compound	space group	case	method	vacuum work function [eV]
ZrNi2Si2	I4/mmm, tetragonal	(100)-oriented surface, 11.2 Å thick film	GGA-PBEsol	4.7
IrNiGe2	Pmc21, orthorhombic	(110)-oriented surface, 9.1 Å thick film	TASK	4.4
IrSnSe	P21/c	(010) surface, 9.5 Å film	GGA-PBEsol	4.5
Mg3Hf2TaN6	C2/m, monoclinic	(100)-oriented surface, 13.3 Å thick film	GGA-PBEsol	2.4
HfPo	P63/mmc, hexagonal	(11-20)-oriented surface, 3.7 Å thick film	HSE	3.6
Au2GeSb	Pmmn, orthorhombic	(001)-oriented surface, 14.8 Å thick film	rev-vdW-DF2	4.7
Ti2Mo3Si3	Ibam	(010) surface, 9.7 Å film	r²SCAN+D3(BJ)	4.6
LaIr2Al2	P4/nmm, tetragonal	(100)-oriented surface, 8.5 Å thick film	r²SCAN	4.0
Ti4CuGa5	P4/m	(110) surface, 17.5 Å film	r²SCAN+SOC	3.6
RhSn4	Ccce	(110) surface, 11.1 Å film	HSE	4.3
Au6CuIn2	P42/mnm, tetragonal	(001)-oriented surface, 4.0 Å thick film	optB88-vdW	4.3
ScTiIrNi	F-43m, cubic	(110)-oriented surface, 10.9 Å thick film	r²SCAN	3.9
Ta2NbRu	Fm-3m, cubic	(110)-oriented surface, 13.5 Å thick film	r²SCAN+SOC	4.5
AuCu8	-	thin film exposing the (101) face, t_film ≈ 10 Å, surface ∥ parent {311}_cubic, outermost Cu → Ag	HSE	4.0
Ni2AuGa	-	thin film exposing the (100) face, thickness: approx. 9 Å, indexing: ordered cell, substitution: Pd for outermost Ni	GGA-PBEsol	4.5
TiVC	I-4m2, tetragonal	(100)-oriented surface, 8.2 Å thick film	WC	3.4